Calculated properties

compound, case, functional, remark, result
one Si atom on a free-standing graphene sheet with a 21.8° pentagon–heptagon tilt boundary, -, rev-vdW-DF2 on r²SCAN+rVV10 geometries, "r2SCAN+rVV10 missed the one such barrier measured; bonds of the sheet break open; partly strain, at r2SCAN+rVV10's lattice constant", energy at the permeation saddle point (free-atom limit taken as zero) 2.13 eV; TS energy for passing through the layer relative to the pristine-layer adatom 2.81 eV
SiH3CH3* → CH3* + SiH3* step on Si-terminated tetragonal-phase WSi2(112) at an F pre-coverage of 16.9 nm⁻², simulation cell of 1.24 nm² in the surface plane, harmonic transition-state theory on rev-vdW-DF2, "this method missed its lab check on clean surfaces' barriers; the layer has a lower arrangement that the search missed; the barrier may be too high, as the path starts above the reactants' lowest state; the surface itself rearranges; counts from the reactant's rearranged layer; the top may be too high, as its layer is in a higher form than the reactant's; may include a further rebuilding of the surface; only an estimate, as no saddle converged", "log10 of the reactive sticking coefficient at 300 °C, neglecting site blocking by the layer -52.7"
CH3CH(CH3)OH* → CH3CH(CH3)O* + H* on EtCp-precovered Ir(111) (1.9 EtCp/nm²), simulation cell of 1.61 nm² in the surface plane, r²SCAN+rVV10//rev-vdW-DF2, the same calculation in rev-vdW-DF2 missed its lab check on clean surfaces' barriers; it binds differently on the clean surface; the clean surface's cell may differ in width, "change in apparent activation energy relative to the clean surface, both measured from the gas phase 0.02 eV"
decomposition of surface-bound CH2F2 to surface-bound CHF2 and hydrogen adatom on Rh(100), -, RPBE//rev-vdW-DF2, -, "transition-state level on the energy profile, with the gas-phase reactant as zero 0.89 eV"
"hydroxylated monoclinic HfO2(001), with 7.6 bridging OH per nm²", "N atom (bonded to 2 C and Hf; one of 2 alike) of intact adsorbed HfCp(NMe2)3, coverage 0.95 per nm²", r²SCAN ΔSCF on r²SCAN+rVV10 geometries, "its lab check passed, but had no case like this; partly dissociated, with a bond stretched by over 18%; at best metastable, as a reacted form is lower", BE(N 1s) relative to E_vac of the surface prior to adsorption (single-line experimental calibration) 402.45 eV
diffusion of the Ti vacancy along the Σ5 (210)[001] symmetric tilt grain boundary in rock-salt TiN, -, DFT-PBEsol, not checked against measurements, segregation energy referenced to the identical defect in bulk TiN (negative values favor segregation) -0.31 eV
gaseous GaMe(CF3), name: methyl(trifluoromethyl)gallium, binary-encounter-Bethe (BEB) theory on G0W0 levels//ωB97X-D3(BJ), this method missed its lab check, maximum total ionisation cross section by electron impact 11.3 Å²
a parallel bilayer of CdI2-type ZnCl2 on HfS2 sliding from AbC AbC to AbC BcA stacking, "sites lettered from the bottom, anions in capitals, strained to a common lattice", optB86b-vdW, not checked against measurements, "in-plane lattice parameter a 3.585 Å; change in the electrostatic potential jump, upper minus lower vacuum -29.6 mV; switchable P_2D (half the absolute change in vertical dipole per area) 0.131 pC/m; peak interlayer shear stress out of AbC AbC stacking 318 MPa"